When N4 Ta1 V1 Zr2 in P3m1 is calculated with DFT (PBEsol), the Voigt–Reuss–Hill shear modulus is 141.8 GPa, the E_Hill is 366.6 GPa, the stiffness matrix element C11 is 514.6 GPa, the stiffness matrix element C12 is 152.4 GPa, the stiffness matrix element C13 is 189.2 GPa and the stiffness matrix element C33 is 563.5 GPa.
We ran MACE-MPA-0 (machine-learned potential) on Ga1 Pt2 Sc1 in I-4m2 and found that its Voigt–Reuss–Hill shear modulus is 27.73 GPa, its E_Hill is 78.66 GPa, its stiffness matrix element C11 is 190.3 GPa, its stiffness matrix element C12 is 178.0 GPa, its stiffness matrix element C13 is 121.1 GPa and its stiffness matrix element C33 is 221.8 GPa.
We ran DFT (PBEsol) on rhombohedral BTO (external pressure of 5 GPa) (remark: doubtful: two programs disagree under PBEsol) and found that its Voigt–Reuss–Hill shear modulus is 84.39 GPa, its E_Hill is 215.8 GPa, its Hill-averaged Poisson ratio is 0.279, its aggregate compressional wave velocity VP is 6.598 km s⁻¹, its aggregate shear-wave velocity VS is 3.655 km s⁻¹ and its θD from the mean sound velocity is 525.7 K. Experimentally, BaTiO3 (P4mm) at ambient pressure has a Young's modulus of 118 GPa (298 K, commercial ceramic), a Poisson's ratio of 0.3 (ceramic, approximate value), a longitudinal speed of sound of 5470 m/s (298 K, poled ceramic, along poling axis, constant D (piezoelectrically stiffened)) and a transverse speed of sound of 3.16 km/s (ceramic, poled, 90° cut to poling axis). Experimentally, BaTiO3 (tetragonal, P4mm) at ambient pressure has a shear modulus of 67 GPa (polycrystal, 293 K).
We ran PET-OMat-S+D3(BJ) (machine-learned potential) on Hf2 S5 Se3 Sn2 in Cm and found that its Voigt–Reuss–Hill shear modulus is 21.94 GPa, its E_Hill is 55.19 GPa, its frequency of the highest optical mode at Γ in the computed cell is 328.1 cm⁻¹, its formation energy referenced to the P3m1 phases of HfSnS4 and HfSnSe4 is -5.200 meV atom⁻¹ and its Hill-averaged Poisson ratio is 0.258.
We ran DFT (r2SCAN) on O2 Rb2 Sr1 in P-3m1 and found that its Voigt–Reuss–Hill shear modulus is 6.72 GPa, its E_Hill is 16.62 GPa, its stiffness matrix element C11 is 59.40 GPa, its stiffness matrix element C12 is 13.76 GPa and its stiffness matrix element C13 is 2.30 GPa.
We ran PET-OMAD-S (machine-learned potential) on Ag1 Ba1 In1 Zn1 in R3m and found that its Voigt–Reuss–Hill shear modulus is 17.08 GPa, its E_Hill is 44.73 GPa, its stiffness matrix element C11 is 79.71 GPa, its stiffness matrix element C12 is 34.00 GPa, its stiffness matrix element C13 is 21.09 GPa and its stiffness matrix element C33 is 52.69 GPa.
When Al2 As1 Sb1 in I-42d is calculated with MACE-MPA-0 (machine-learned potential), the Voigt–Reuss–Hill shear modulus is 29.17 GPa, the E_Hill is 75.53 GPa, the stiffness matrix element C11 is 85.75 GPa, the stiffness matrix element C12 is 48.40 GPa, the stiffness matrix element C13 is 49.08 GPa and the stiffness matrix element C33 is 87.09 GPa.
When K2 S2 Te1 in Cmc2_1 is calculated with PET-OMat-S (machine-learned potential), the Voigt–Reuss–Hill shear modulus is 5.77 GPa, the E_Hill is 15.41 GPa, the Hill-averaged Poisson ratio is 0.334, the aggregate compressional wave velocity VP is 2.814 km s⁻¹, the aggregate shear-wave velocity VS is 1.404 km s⁻¹ and the θD from the mean sound velocity is 149.9 K.
When Mn1 V3 Zr2 in R-3m is calculated with PET-OMat-S (machine-learned potential), the Voigt–Reuss–Hill shear modulus is 40.78 GPa, the E_Hill is 111.5 GPa, the stiffness matrix element C11 is 191.2 GPa, the stiffness matrix element C12 is 95.60 GPa, the stiffness matrix element C13 is 118.8 GPa and the stiffness matrix element C33 is 224.5 GPa.
We ran MACE-MPA-0 (machine-learned potential) on Au3 In2 Mg1 in P-3m1 and found that its Voigt–Reuss–Hill shear modulus is 8.80 GPa, its E_Hill is 25.23 GPa, its stiffness matrix element C11 is 101.2 GPa, its stiffness matrix element C12 is 65.60 GPa, its stiffness matrix element C13 is 59.91 GPa and its stiffness matrix element C33 is 56.54 GPa.
When Ag2 Cu1 Pt3 in P-3m1 is calculated with PET-MAD-S 1.6 (machine-learned potential), the Voigt–Reuss–Hill shear modulus is 53.97 GPa, the E_Hill is 146.4 GPa, the stiffness matrix element C11 is 300.9 GPa, the stiffness matrix element C12 is 131.2 GPa, the stiffness matrix element C13 is 109.2 GPa and the stiffness matrix element C33 is 244.3 GPa.
When Li2LuBiTe4 in P2/m is calculated with PET-MAD-S 1.6 (machine-learned potential), the Voigt–Reuss–Hill shear modulus is 19.23 GPa, the E_Hill is 48.07 GPa, the Hill-averaged Poisson ratio is 0.250, the aggregate compressional wave velocity VP is 2.963 km s⁻¹, the aggregate shear-wave velocity VS is 1.712 km s⁻¹ and the θD from the mean sound velocity is 184.7 K.
We ran PET-OMAD-S+D3(BJ) (machine-learned potential) on Cd2 Hg3 S2 Te3 in R3m and found that its Voigt–Reuss–Hill shear modulus is 11.69 GPa, its E_Hill is 32.53 GPa, its stiffness matrix element C11 is 70.18 GPa, its stiffness matrix element C12 is 40.09 GPa, its stiffness matrix element C13 is 37.75 GPa and its stiffness matrix element C33 is 79.30 GPa.
When Sc3GaPb in Pm-3m is calculated with DFT-LDA, the Voigt–Reuss–Hill shear modulus is 39.31 GPa, the E_Hill is 97.92 GPa, the stiffness matrix element C11 is 173.8 GPa, the stiffness matrix element C12 is 9.29 GPa, the stiffness matrix element C44 is 22.77 GPa and the Hill-averaged Poisson ratio is 0.246.
We ran MACE-MPA-0 (machine-learned potential) on Y2CuZnSb2O2 in P-4m2 and found that its Voigt–Reuss–Hill shear modulus is 20.80 GPa, its E_Hill is 57.22 GPa, its stiffness matrix element C11 is 108.6 GPa, its stiffness matrix element C12 is 81.02 GPa, its stiffness matrix element C13 is 57.77 GPa and its stiffness matrix element C33 is 91.73 GPa.
We ran DFT (PBEsol) on Ba2AlTaO6 (barium aluminum tantalate) in Fm-3m and found that its Voigt–Reuss–Hill shear modulus is 104.6 GPa, its E_Hill is 261.8 GPa, its stiffness matrix element C11 is 274.9 GPa, its stiffness matrix element C12 is 126.0 GPa and its stiffness matrix element C44 is 131.4 GPa.
When Hf1 Mo1 Pd1 Ti1 in F-43m is calculated with PET-OMat-S (machine-learned potential), the Voigt–Reuss–Hill shear modulus is 63.39 GPa, the E_Hill is 168.2 GPa, the stiffness matrix element C11 is 254.1 GPa, the stiffness matrix element C12 is 115.7 GPa, the stiffness matrix element C44 is 59.79 GPa and the Hill-averaged Poisson ratio is 0.327.
When Ba2ScBiO6 in Fm-3m is calculated with DFT (PBEsol), the Voigt–Reuss–Hill shear modulus is 85.34 GPa, the E_Hill is 211.7 GPa, the stiffness matrix element C11 is 258.9 GPa, the stiffness matrix element C12 is 74.12 GPa and the stiffness matrix element C44 is 80.95 GPa.
We ran PET-OMAD-S (machine-learned potential) on Cd3 Pt4 Zn1 in I4/mmm and found that its Voigt–Reuss–Hill shear modulus is 52.52 GPa, its E_Hill is 142.4 GPa, its stiffness matrix element C11 is 214.2 GPa, its stiffness matrix element C12 is 130.4 GPa, its stiffness matrix element C13 is 145.3 GPa and its stiffness matrix element C33 is 213.5 GPa.
When H4 Li3 Na1 Se4 in C2 is calculated with PET-MAD-S 1.6+D3(BJ) (machine-learned potential), the Voigt–Reuss–Hill shear modulus is 7.37 GPa, the E_Hill is 19.42 GPa, the frequency of the highest optical mode at Γ in the computed cell is 2371 cm⁻¹, the Hill-averaged Poisson ratio is 0.318, the aggregate compressional wave velocity VP is 3.213 km s⁻¹ and the aggregate shear-wave velocity VS is 1.659 km s⁻¹.
When CaRuAl2 in P4/mmm is calculated with PET-OMAD-S (machine-learned potential), the Voigt–Reuss–Hill shear modulus is 61.01 GPa, the E_Hill is 148.2 GPa, the stiffness matrix element C11 is 170.9 GPa, the stiffness matrix element C12 is 62.03 GPa, the stiffness matrix element C13 is 51.91 GPa and the stiffness matrix element C33 is 119.8 GPa.
We ran MACE-MPA-0 (machine-learned potential) on Al1 Ba4 Ga4 Si3 in I-42m and found that its Voigt–Reuss–Hill shear modulus is 15.42 GPa, its E_Hill is 40.29 GPa, its frequency of the highest optical mode at Γ in the computed cell is 229.3 cm⁻¹, its formation energy referenced to the P4/nmm phases of BaGaAl and BaGaSi is 8.703 meV atom⁻¹, its Hill-averaged Poisson ratio is 0.307 and its aggregate compressional wave velocity VP is 3.432 km s⁻¹.
We ran vdW-DF2 on Cd1 Na2 O1 Te1 in P4/mmm and found that its Voigt–Reuss–Hill shear modulus is 22.42 GPa, its E_Hill is 56.92 GPa, its stiffness matrix element C11 is 67.53 GPa, its stiffness matrix element C12 is 17.30 GPa, its stiffness matrix element C13 is 31.45 GPa and its stiffness matrix element C33 is 80.64 GPa.
We ran DFT (PBEsol) on Hg1 S1 Se4 Zn4 in R3m and found that its Voigt–Reuss–Hill shear modulus is 25.15 GPa, its E_Hill is 66.60 GPa, its stiffness matrix element C11 is 99.65 GPa, its stiffness matrix element C12 is 43.39 GPa and its stiffness matrix element C13 is 41.02 GPa.